Computed values

formula & symmetry & system & method & remark & result \\
\hline
4H-SiC & P63mc & S on C's site next to interstitial N, 4H polytype, charge 0, spin 1/2, on the hexagonal site of C, about C1 symmetry, nucleus: C with 4 Si at 1.84 to 1.90 Å, 1.88 Å from the atom with the most spin & PBEsol on HSE06 geometries & this charge is never the stable one & A_iso(¹³C) 53.6 MHz; b(¹³C) (where A∥ = a + 2b) 2.50 MHz; integrated spin magnetization in the atom's Voronoi volume 0.037 electrons \\
C & Fd-3m & Mg on C's site next to S on C's site, charge +1, spin 1/2, about C3v symmetry, nucleus: C with 3 C at 1.47 to 1.59 Å and 1 Mg at 1.82 Å, with the most spin, mean of 3 alike & r2SCAN on HSE06 geometries & in a test radical the isotropic part was over 25% off the all-electron value & A_iso(¹³C) 40.7 MHz; b(¹³C) (where A∥ = a + 2b) 22.3 MHz \\